Computed values

| Compound | Space group | System | Functional | Remark | Result |
|---|---|---|---|---|---|
| CoSi | No. 198 | Al at the Si position | RPBE | not checked against measurements | formation energy relative to the most stable Al site in the extreme Co-rich limit, where a native defect has zero formation energy 0.00 eV; formation energy relative to the most stable Al site in the extreme Si-rich limit, where a native defect has zero formation energy 0.00 eV; formation energy relative to the most stable Al site, at the midpoint of the chemical potential range 0.00 eV |
| Mo3Si | No. 223 | Al at the Mo position | RPBE | not checked against measurements | formation energy relative to the most stable Al site in the extreme Mo-rich limit, where a native defect has zero formation energy 2.88 eV; formation energy relative to the most stable Al site in the extreme Si-rich limit, where a native defect has zero formation energy 0.00 eV; formation energy relative to the most stable Al site, at the midpoint of the chemical potential range 1.14 eV |
| NiSi2 | No. 225 | Al interstitial | PBEsol | not checked against measurements; the real crystal may never be dilute in its defects | formation energy relative to the most stable Al site in the extreme Ni-rich limit, where a native defect has zero formation energy 4.16 eV; formation energy relative to the most stable Al site in the extreme Si-rich limit, where a native defect has zero formation energy 3.45 eV; formation energy relative to the most stable Al site, at the midpoint of the chemical potential range 3.81 eV |
| MoSi2 | I4/mmm | Al on Mo's site | r²SCAN | not checked against measurements; may not be converged with the cell's size | formation energy relative to the most stable Al site in the extreme Mo-rich limit, where a native defect has zero formation energy 7.43 eV; formation energy relative to the most stable Al site in the extreme Si-rich limit, where a native defect has zero formation energy 0.00 eV; formation energy relative to the most stable Al site, at the midpoint of the chemical potential range 3.00 eV |
| RhSi | No. 62 | Al at the Si position | r²SCAN | not checked against measurements | formation energy relative to the most stable Al site in the extreme Rh-rich limit, where a native defect has zero formation energy 0.00 eV; formation energy relative to the most stable Al site in the extreme Si-rich limit, where a native defect has zero formation energy 1.31 eV; formation energy relative to the most stable Al site, at the midpoint of the chemical potential range 0.00 eV |